DFT results

Formula	Space group	Method	Remark	Highest zone-center phonon frequency [cm-1]
AlPO4	I-4	r2SCAN	without LO-TO splitting	1117